Calculated properties

MgAgCu [P4/nmm, tetragonal]
functional: PBEsol
elastic modulus C33: 103.0 GPa
elastic modulus C44: 69.05 GPa
ν_VRH: 0.290
longitudinal wave speed cL in a polycrystal: 4.546 km/s
transverse sound velocity vt of the polycrystalline aggregate: 2.470 km/s
θD from the mean sound velocity: 329.0 K

Ti4C3S [P63/mmc, hexagonal]
functional: HSE06
elastic modulus C33: 447.5 GPa
elastic modulus C44: 183.7 GPa
ν_VRH: 0.194

InAl4N5 [I-4]
functional: PBEsol
elastic modulus C33: 265.4 GPa
elastic modulus C44: 151.7 GPa
ν_VRH: 0.267
hardness (Vickers, empirical estimate): 15.49 GPa
longitudinal wave speed cL in a polycrystal: 8.667 km/s
transverse sound velocity vt of the polycrystalline aggregate: 4.886 km/s

Sr5Ca [P-62m, hexagonal]
functional: r²SCAN
elastic modulus C33: 31.66 GPa
elastic modulus C44: 5.87 GPa
ν_VRH: 0.273
longitudinal wave speed cL in a polycrystal: 2.996 km/s
transverse sound velocity vt of the polycrystalline aggregate: 1.673 km/s
θD from the mean sound velocity: 146.3 K

Ir2CuAl4 [R-3m, rhombohedral]
functional: PBEsol
elastic modulus C33: 269.7 GPa
elastic modulus C44: 59.97 GPa
ν_VRH: 0.313
longitudinal wave speed cL in a polycrystal: 5.438 km/s
transverse sound velocity vt of the polycrystalline aggregate: 2.838 km/s
θD from the mean sound velocity: 387.1 K

Ti10Ga6C [P-31m, trigonal]
functional: PBEsol
elastic modulus C33: 187.5 GPa
elastic modulus C44: 87.72 GPa
ν_VRH: 0.260

Sc3Mo4 [I4/mmm, tetragonal]
functional: PBEsol
elastic modulus C33: 146.4 GPa
elastic modulus C44: 48.73 GPa
ν_VRH: 0.278
longitudinal wave speed cL in a polycrystal: 5.352 km/s
transverse sound velocity vt of the polycrystalline aggregate: 2.969 km/s
θD from the mean sound velocity: 375.0 K

Hf2NbCN2 [I4mm, tetragonal]
functional: PBEsol
elastic modulus C33: 608.0 GPa
elastic modulus C44: 137.7 GPa
ν_VRH: 0.241
longitudinal wave speed cL in a polycrystal: 6.606 km/s
transverse sound velocity vt of the polycrystalline aggregate: 3.857 km/s
θD from the mean sound velocity: 566.5 K

NbPt8 [I4/mmm, tetragonal]
functional: PBEsol
elastic modulus C33: 382.0 GPa
elastic modulus C44: 125.4 GPa
ν_VRH: 0.343
longitudinal wave speed cL in a polycrystal: 4.550 km/s
transverse sound velocity vt of the polycrystalline aggregate: 2.223 km/s
θD from the mean sound velocity: 300.4 K

Pd2Sn [P-62m]
functional: HSE06
elastic modulus C33: 158.1 GPa
elastic modulus C44: 57.90 GPa
ν_VRH: 0.353

Ru5Ir4 [I4/mmm, tetragonal]
functional: PBEsol
elastic modulus C33: 611.0 GPa
elastic modulus C44: 297.1 GPa
ν_VRH: 0.227
longitudinal wave speed cL in a polycrystal: 6.340 km/s
transverse sound velocity vt of the polycrystalline aggregate: 3.770 km/s
θD from the mean sound velocity: 520.0 K

HfTi3Al2 [P-3m1]
functional: HSE06
elastic modulus C33: 236.4 GPa
elastic modulus C44: 82.76 GPa
ν_VRH: 0.239